First-principles data

slab model of the monoclinic HfO₂ (1̄11) surface (P21/c, free-standing, 5 cation layers), surface loading of 4 HF for every 44 Å² of each face / r2SCAN+rVV10 (remark: not checked against measurements) / vertical distance from cation layer 1 to cation layer 2, counted from the surface and averaged over the upper and lower faces: 3.162 Å / vertical distance from cation layer 2 to cation layer 3, counted from the surface and averaged over the upper and lower faces: 3.150 Å
a free-standing (100) film of 4 cation layers cut from polar orthorhombic (Pca21) Hf0.5Zr0.5O2, polar axis c, Hf and Zr in alternate planes, in-plane lattice relaxed, with areas as cut, bare, faces named by its polarization as cut / r2SCAN+rVV10 (remark: not checked against measurements; the film left that phase as it relaxed, and what it became depends on the search) / interlayer spacing between cation layers 1 and 2 (numbered from the positively polarized surface): 2.452 Å / interlayer spacing between cation layers 2 and 3 (numbered from the positively polarized surface): 2.766 Å / interlayer spacing between cation layers 3 and 4 (numbered from the positively polarized surface): 2.452 Å
free-standing ZrO₂ slab (parent phase: antipolar orthorhombic Pbca, orientation: (210), cation layers: 7), indexed with a = 10.1 Å, b = 5.3 Å, c = 5.1 Å, no adsorbates / r2SCAN+rVV10 (remark: not checked against measurements) / d_1,2 (cation layers numbered from the higher-E_vac surface): 1.836 Å / d_2,3 (cation layers numbered from the higher-E_vac surface): 1.684 Å / d_3,4 (cation layers numbered from the higher-E_vac surface): 2.047 Å / d_4,5 (cation layers numbered from the higher-E_vac surface): 1.528 Å / d_5,6 (cation layers numbered from the higher-E_vac surface): 2.223 Å / d_6,7 (cation layers numbered from the higher-E_vac surface): 1.303 Å